GGA-PBEsol run on CoNi2Si6(001) slab (space group No. 71), 17.0 Å thick film finished: specific surface energy = 1.6 J/m2
CHGNet 0.3.0 (machine-learned potential) run on CoLi2O4Ti(010) slab (space group No. 12), 7.4 Å thick film finished: specific surface energy = 0.8 J/m2
SevenNet-l3i5 (machine-learned potential) run on MgO4Zn3(11-20) slab (space group No. 160), 6.4 Å thick film finished: specific surface energy = 1.0 J/m2
GGA-PBE run on NiAs-type STi(10-10) slab, 8.5 Å thick film finished: specific surface energy = 1.1 J/m2
RPBE run on 4H-Au(0001) slab, 7.2 Å thick film (remark: doubtful: it includes the strain energy of another functional's geometry) finished: specific surface energy = 0.4 J/m2; vs experimental value: Au (Fm-3m): mean surface energy 1.4 J/m² (solid-vapor)
GGA-PBEsol run on geikielite (MgO3Ti) (space group No. 148), (0001) surface, 9.2 Å thick film finished: specific surface energy = 1.1 J/m2
r2SCAN+D3(BJ)-ATM run on pyrite IrO2(110) slab, 8.6 Å thick film finished: specific surface energy = 2.5 J/m2
GGA-PBE run on Au3Li2Sn(010) slab (space group No. 12), 4.2 Å thick film finished: specific surface energy = 0.6 J/m2
r²SCAN run on CuO (space group P42/mmc), (101) surface, 12.8 Å film finished: specific surface energy = 0.8 J/m2
vdW-DF-cx run on KMgSb(100) slab (space group No. 129), 9.7 Å thick film (remark: doubtful: it includes the strain energy of another functional's geometry) finished: specific surface energy = 0.6 J/m2
GGA-PBEsol run on AuGeSc(10-10) slab (space group No. 186), 7.5 Å thick film finished: specific surface energy = 1.6 J/m2
PBE+D3 run on PbFCl-type BaClH(100) slab, 4.4 Å thick film (remark: doubtful: it includes the strain energy of another functional's geometry) finished: specific surface energy = 0.5 J/m2
WC run on AlCoCu(110) slab (space group No. 107), 4.0 Å thick film (remark: doubtful: it includes the strain energy of another functional's geometry) finished: specific surface energy = 2.1 J/m2
WC run on CsCl-type LiHg (space group Pm-3m), (110) surface, 11.5 Å film (remark: doubtful: it includes the strain energy of another functional's geometry) finished: specific surface energy = 0.7 J/m2
GGA-PBE run on Li2AgCd (space group F-43m), (110) surface, 4.6 Å film (remark: doubtful: it includes the strain energy of another functional's geometry) finished: specific surface energy = 0.7 J/m2
PET-OMat-S (machine-learned potential) run on ZrGeTe4 (space group Cmc21), (110) surface, 3.8 Å film finished: specific surface energy = 0.3 J/m2
r²SCAN run on AuCa3(100) slab (space group No. 62), 7.8 Å thick film (remark: doubtful: it includes the strain energy of another functional's geometry) finished: specific surface energy = 0.6 J/m2
r²SCAN run on β-LiPb(110) slab, 17.6 Å thick film (remark: doubtful: it includes the strain energy of another functional's geometry) finished: specific surface energy = 0.5 J/m2
PBE+D3(BJ) run on Nowotny–Juza LiNZn(110) slab, 5.2 Å thick film (remark: doubtful: it includes the strain energy of another functional's geometry) finished: specific surface energy = 1.6 J/m2
r²SCAN run on sellaite (F2Mg), (001) surface, 4.6 Å thick film (remark: doubtful: it includes the strain energy of another functional's geometry) finished: specific surface energy = 1.3 J/m2
EAM (force field) run on Mo2W3(010) slab (space group No. 69), 6.7 Å thick film finished: specific surface energy = 2.4 J/m2
GGA-PBEsol run on CuIr(11-20) slab (space group No. 187), 5.3 Å thick film finished: specific surface energy = 2.6 J/m2
MACE-MPA-0 (machine-learned potential) run on AgCuInSn(11-20) slab (space group No. 156), 8.5 Å thick film finished: specific surface energy = 0.4 J/m2
PET-MAD-S 1.6 (machine-learned potential) run on Br6Rb2Sb(111) slab (space group No. 225), 12.3 Å thick film finished: specific surface energy = 0.1 J/m2